Calculated properties

1. alpha-V₂Pb₃O₈: r²SCAN ΔHf -2.08 eV/atom; vs expt.: V2Pb3O8 (P21/c): formation enthalpy -567.7 kcal/mol (powder, 298.15 K, from the elements, solution calorimetry)
2. ZrH₂P₂O₆ [P3̄, no. 147]: r2SCAN+rVV10 energy gain upon hole self-trapping 0.61 eV, hole polaron level depth (ε_pol − E_VBM) 1.90 eV